gas-phase protolysis RuCp2 + HBr → RuCpBr + CpH / ωB97M-V//ωB97X-D3(BJ) / Eckart tunneling factor at the highest transition state (100 °C): 1 / Eckart tunneling factor at the highest transition state (200 °C): 1 / Eckart tunneling factor at the highest transition state (300 °C): 1 / Eckart tunneling factor at the highest transition state (400 °C): 1
α-gallium mononitride, As–Fe defect pair (As_N–Fe_Ga), charge 0, spin 5/2, about C3v symmetry, nucleus: Ga with 4 N at 1.94 to 1.96 Å, 3.22 Å from the atom with the most spin, mean of 6 alike / PBEsol on HSE06 geometries (remark: the isotropic part lacks core polarization) / isotropic ⁶⁹Ga hyperfine coupling a: 11.9 MHz / axial ⁶⁹Ga hyperfine coupling b (A∥ = a + 2b): 1.14 MHz
amorphous In-Ga-Zn oxide (In:Ga:Zn = 5:1:6), O atom (bonded to 2 In and 2 Zn; 3.46 Å from the defect) at an O vacancy holding one H (charge +1; as H on metal; the missing O was bonded to 1 In and 2 Zn; nearest metals Zn at 1.9 Å, Zn at 2.0 Å, In at 2.3 Å, Zn at 2.8 Å and Zn at 3.1 Å) / LAK on r²SCAN geometries (remark: such values missed their lab check; a learned potential made the glass; includes a lasting rearrangement of the glass) / quadrupole coupling C_Q of ¹⁷O: -3.63 MHz
rhombohedral dibismuth triselenide, N interstitial (N_i) / DD-RSH-CAM (remark: a lower state may be missing; spin-orbit coupling matters here, and is left out; a charge may not be stable; this method missed its lab check) / transition level above valence band (+3/+2): 0.06 eV / transition level below conduction band (+3/+2): 0.69 eV / transition level above valence band (+2/-1): 0.28 eV / transition level below conduction band (+2/-1): 0.47 eV
gallium zinc oxide (amorphous, 2 Ga per 1 Zn), Ga atom (neighbours O at 1.89, 1.90, 1.92 and 2.31 Å; nearest metal Ga at 2.70 Å; 2.25 Å from the defect) with the most spin in its sphere at an O vacancy holding one H (charge 0; as H on metal; the missing O was bonded to 2 Ga and 1 Zn; nearest metals Zn at 1.7 Å, Ga at 1.8 Å, Ga at 2.2 Å, Zn at 3.8 Å and Zn at 3.8 Å) / HSE06 on r²SCAN geometries (remark: a learned potential made the glass; the structure isn't a minimum in HSE06; it may ionize in a larger cell; this form is never the stable one in HSE06) / net s spin on the atom (in its PAW sphere): 0.173 electrons / net p spin on the atom (in its PAW sphere): 0.111 electrons / net d spin on the atom (in its PAW sphere): 0.004 electrons
elementary step SiHCl3* → SiCl3* + H* on the Co/Si-terminated CoSi(100) surface precovered by 1.3 iPr-amd nm⁻², 1.56 nm² cell, iPr-amd: N,N'-diisopropylacetamidinate / r²SCAN+rVV10//rev-vdW-DF2 (remark: the same calculation in rev-vdW-DF2 missed its lab check on clean surfaces' barriers; any barrier to entering the layer is left out; the slab's lower magnetic state isn't used) / energy of the transition state relative to the gas-phase reactant: -0.09 eV
H-terminated Si(110) except at the reaction site, reaction Si2H6(g) → SiH3* + SiH3* (dissociative adsorption) at two top atoms that face each other across a trough (bare Si and bare Si), periodic surface cell, 1.25 nm² / r²SCAN+rVV10 / zero-point correction to the activation barrier (from the adsorbed state): -0.02 eV / zero-point correction to the transition-state energy (relative to the separated reactants): -0.02 eV / zero-point correction to the adsorption energy before reaction: 0.01 eV / zero-point correction to the reaction energy (from the separated reactants to the product): 0.08 eV
Hf (hafnium metal) [P6_3/mmc], vacancy-mediated Pd diffusion, replacing hafnium, with a hafnium-site vacancy as its partner / RPBE on r²SCAN geometries (remark: the same calculation in r2SCAN missed its lab check on differences between solutes) / activation energy of diffusion with equilibrium vacancies: 2.81 eV / activation energy of diffusion at a fixed vacancy concentration: 0.57 eV
monoclinic hafnium(IV) oxide, Ca–N defect pair (Ca_Hf–N_O), charge +2, spin 1/2, on the O site with 3 Hf at a mean 2.08 Å, about C1 symmetry, nucleus: Hf with 7 O at 2.05 to 2.22 Å and 1 N at 2.60 Å, 2.6 Å from the atom with the most spin / PBEsol on HSE06 geometries (remark: the isotropic part lacks core polarization) / isotropic ¹⁷⁷Hf hyperfine coupling a: 3.13 MHz / axial ¹⁷⁷Hf hyperfine coupling b (A∥ = a + 2b): 2.05 MHz
adsorbate-free Cu(111), surface Cu atom (bonded to 9 Cu, and to Br of the adsorbate; level with the adsorbate-free surface's top heavy atom; one of 3 alike) beside reacted SiH2Br2 (split into BrH2Si (on Cu) and Br (on Cu)), surface coverage 1.14 nm⁻² / r²SCAN on r²SCAN+rVV10 geometries (remark: other products may be lower) / Bader charge of Cu (ground state): 0.10 e / Bader charge of Cu (with the core hole, counting its charge): 0.60 e / range of the initial-state Cu 2p3/2 shifts over the like atoms (highest less lowest): 0.06 eV
wurtzite AlN [P63mc], Si on Al's site next to a vacancy of N, charge -3, spin 1/2, about Cs symmetry, nucleus: Si with 3 Al at 2.32 to 2.35 Å and 2 N at 2.65 to 2.66 Å, part of the defect and with the most spin / PBEsol on HSE06 geometries / net spin on the atom (in its Voronoi cell): 0.360 electrons
KNbO3(001) thin-film capacitor (polar tetragonal P4mm phase) with Rh-terminated RhAl(001) electrodes at zero bias (short circuit), NbO2-terminated bottom, KO-terminated top, 16 cation monolayers, CsCl-prototype RhAl electrodes strained to match the film, abrupt single-domain supercell, polarization pointing toward the top electrode / LDA on r²SCAN+rVV10 geometries (remark: the same calculation in HSE06 missed its lab check; the electrode is strained by up to 5.6%; sensitive to the k-mesh; carriers spilled into the film in r2SCAN+rVV10, so barriers and fields reflect a pinned band edge, not the interface) / electron barrier (interface that the polarization points away from): -0.11 eV / electron barrier (interface that the polarization points toward): -0.26 eV / hole barrier (interface that the polarization points away from): 1.63 eV / hole barrier (interface that the polarization points toward): 1.78 eV
trivalent silicon defect bonded to three oxygen atoms near the interface of SiO2 on the polar faces of 4H-SiC, 4.6 Å into the amorphous SiO2 from interface 1, the Si face, (0001), of 4H-SiC against SiO2, total charge +1, reaction: Si-H → bare Si + H on a nearby anion / r²SCAN (remark: one path at one site in one model; the products have a lower arrangement; the same calculation in HSE06 missed its lab check) / reverse barrier: 0.50 eV
uncoated wurtzite-phase ZnO (10-10), ordered monolayer of the sulfonic acid C4H10O3S (R-SO3H → RSO3* + H*, R = butyl, H* on a surface anion), coverage 2.39 molecules nm⁻², 2 per surface cell / BEEF-vdW on rev-vdW-DF2 geometries (remark: not checked against measurements) / reaction energy per molecule (from the uncoated surface and the gas, negative if favourable): -2.78 eV
P_Si–H complex near the Si(001)/SiO2 interface, 7.8 Å deep in Si, measured from interface 1 / TASK (remark: one site in one model; shallow levels aren't counted; the passivant doesn't stay bonded at the defect) / stable charge with the Fermi level at the VBM of Si: 2 e / stable charge with the Fermi level at the CBM of Si: 0.00 e
aqueous oxidation of the Si-Si bond of SiF3-SiH2BH3⁻ (a cluster model of boron-doped silicon) by peracetic acid, stepwise oxidation mechanism, 3 additional explicit waters, etchant concentration 1 mol/L / PBE0-D3(BJ)/SMD//B3LYP-D4 (remark: this method missed its lab check; in ωB97M-V/SMD it lies below a neighboring minimum, so is no barrier from that side) / Gibbs energy of the first transition state relative to the separated reactants (Si-O forms and H transfer, 25 °C): 45.0 kJ/mol
Sc-substituted polar orthorhombic HfO2 with Sc on 6.25% of cation sites and 1.56% of the O sites vacant to compensate it, on a (001) polar-phase template at -1% epitaxial strain, in its own energetically favored orientation, one Hf30Sc2O63 quasirandom configuration / r²SCAN (remark: not checked against measurements) / energy relative to the polar Pca21 film: 0.0 meV per formula unit
bare Ru(0001), band of the antisymmetric C-H stretch of CH2 bonded to O and Ru (one mode per cell) at the reacting site after the step OMe* → H2C=O* + H* (earlier: OMe is adsorbed alone), 1.0 nm² cell / r²SCAN+rVV10 (remark: not checked against measurements; the product may have lower forms) / infrared intensity (per cell, field normal to the surface): 0.0 km/mol
diamond-cubic Ge [Fd-3m], Sn on Ge's site next to interstitial F, at the measured lattice, charge +1, C1 but nearly Cs symmetry, local vibrational mode: the highest of 2, an asymmetric Ge-F-Sn stretch / RPBE / harmonic wavenumber (64-site cell, one k-point): 467 cm-1
amorphous multicomponent oxide with In, Ga and Zn cations in a mole ratio of 2:1:2, O atom (bonded to 2 In and 1 Ga; 3.53 Å from the defect) at an O vacancy (charge +2; the missing O was bonded to 1 In and 3 Zn; nearest metals Zn at 1.9 Å, Zn at 2.4 Å, Zn at 2.4 Å, In at 2.6 Å and Zn at 3.1 Å) / LAK on r²SCAN geometries (remark: such values missed their lab check; a learned potential made the glass) / quadrupole coupling C_Q of ¹⁷O: 4.76 MHz
indium zinc oxide (amorphous, 5 In per 1 Zn), O atom (bonded to 3 In; 3.34 Å from the defect) at an O vacancy holding two H (charge 0; as two H on metals; the missing O was bonded to 3 In; nearest metals In at 1.8 Å, In at 2.3 Å, In at 2.4 Å, In at 3.1 Å and In at 3.3 Å) / r²SCAN (remark: not checked against measurements; a learned potential made the glass; with the core hole its sign may differ) / initial-state O 1s binding-energy shift (relative to its element's mean in the defect-free film): -0.49 eV / initial-state O 1s binding-energy shift (relative to the same atom without the defect): -0.05 eV
zinc blende gallium monoarsenide, Si–vacancy defect pair (Si_Ga–V_Ga), charge 0, spin 1, about C1 symmetry, nucleus: Ga with 4 As at 2.45 to 2.47 Å, 2.45 Å from the atom with the most spin / PBEsol on HSE06 geometries (remark: the ground state is unsure) / net spin on the atom (in its Voronoi cell): 0.017 electrons
WO3 in the amorphous state, reaction W-O + H2S → W-SH + H-O of one molecule with one W-O bond, for one representative 1.81 Å W–O bond, attacked W coordinated by 4 O, leaving O by 2 W, W–O–W angle 124° / r²SCAN on r²SCAN+rVV10 geometries (remark: the same calculation in r2SCAN+rVV10 missed its lab check on reaction energies; a learned potential made the glass; its cells are open ones, with large voids; the search is unsure in glasses with a metal; the attacked bond doesn't fully break) / reaction energy (from the free gas and the empty glass, negative if favourable): 0.48 eV
IrO2 [P42/mnm], Zr migration by the vacancy mechanism, on Ir's site, paired with a vacancy of Ir / optB86b-vdW on r²SCAN geometries (remark: not checked against measurements; a structure wasn't relaxed in its final electronic state) / solute-vacancy binding energy (positive if they attract): 0.25 eV
gaseous LuBr3, name: lutetium tribromide / binary-encounter-Bethe (BEB) theory on G0W0 levels//ωB97X-D3(BJ) (remark: not checked against measurements) / peak total electron-impact ionization cross section: 16.7 Å² / electron energy at the peak of the ionization cross section: 64 eV
β-Si3N4 (0001) surface without adsorbates, O atom (in CHO; bonded to C, and to Si of the surface) of reacted HCOOH (split into OH (on Si) and CHO (on N and Si)), surface coverage 0.67 nm⁻² / HSE06 ΔSCF on r²SCAN+rVV10 geometries (remark: not checked against measurements; the surface is metastable, as it has a lower form; other products may be lower; less sure, as electrons probably drifted into a level that the hole pulls down) / core-level O 1s binding-energy shift (relative to O bonded to C in gaseous HCOOH): 0.20 eV
indium gallium oxide (amorphous, 1 In per 5 Ga), O atom (neighbours Ga at 1.77 Å (which has 4 O), Ga at 1.82 Å (3 O); 2.96 Å from the defect) at an O vacancy (charge 0; the missing O was bonded to 3 Ga; nearest metals Ga at 1.5 Å, Ga at 1.5 Å, Ga at 3.4 Å, Ga at 3.7 Å and Ga at 3.7 Å) / LAK with a full core hole on r²SCAN geometries (remark: such values missed their lab check; a learned potential made the glass; includes a lasting rearrangement of the glass) / shift of the onset of the O K-edge absorption (relative to the same atom without the defect): -0.51 eV / shift of the centroid of the O K-edge absorption (relative to the same atom without the defect): -0.01 eV
Cu2Al3 [P-3m1], suspended 1.09 nm diameter [0001]-oriented nanowire, 32 atoms per unit cell, composition Al19Cu13, T = 300 K, transport along the wire axis / PBEsol on rescaled r²SCAN geometries (remark: not checked against measurements) / ballistic conductance: 5.80 G₀ / ballistic conductance per cross-sectional area: 0.483 ×10¹⁵ S/m² / ratio to the bulk's ballistic conductance per area: 0.844 / ratio to the bulk's conductivity (at the same constant relaxation time): 0.559
hydroxylated monoclinic ZrO2(-111) (bridging OH density 4.5 nm⁻²), band of the Zr-O stretch of O bonded to Hf and Zr (mixed with the antisymmetric Zr-O stretch of O bonded to Hf and three Zr; one mode per cell) at the reacting site before the step O-H* + O-HfCl3* → (O)2HfCl2* + HCl (earlier: HfCl4 binds at O-H and loses Cl as HCl), supercell cross-section 1.3 nm² / r²SCAN+rVV10 (remark: less sure, as it couples to atoms that were held) / share of the named motion in the band: 58 %
an extra Ga atom in amorphous Ni55W45, relaxed from the largest voids, mean over sites / r²SCAN (remark: not checked against measurements; a learned potential made the glass; other atoms move most in some hops) / solution energy at the easiest hop's saddle (against bulk Ga): 1.87 eV
reaction Cu(acac)* + H* → Cu* + Hacac* on Al/Cu-terminated θ-CuAl2(101), Hacac: acetylacetone (enol), acac: acetylacetonate / harmonic transition-state theory on optB88-vdW//rev-vdW-DF2 (remark: the same calculation in rev-vdW-DF2 missed its lab check on barriers; the surface itself rearranges; a lower path, on which other bonds change too, may exist; an earlier saddle may be higher) / log10 of the forward rate constant in s⁻¹ (200 °C, per site at unit coverages): -4.5 / log10 of the forward rate constant in s⁻¹ (300 °C, per site at unit coverages): -1.4 / log10 of the forward rate constant in s⁻¹ (400 °C, per site at unit coverages): 0.7 / log10 of the backward rate constant in s⁻¹ (300 °C, per site at unit coverages): 6.7
amorphous multicomponent oxide with In, Ga and Zn cations in a mole ratio of 3:1:1, O atom (bonded to 2 In and 2 Zn; 3.07 Å from the defect) at interstitial H (charge -1; as a hydroxyl; nearest metals In at 2.3 Å, Zn at 2.3 Å, Zn at 2.6 Å, In at 2.7 Å and In at 2.8 Å) / LAK on r²SCAN geometries (remark: such values missed their lab check; a learned potential made the glass; it may ionize in a larger cell; metals trap two of the electrons, and in HSE06 such forms are almost never as stable as charge +1) / quadrupole coupling C_Q of ¹⁷O: 3.98 MHz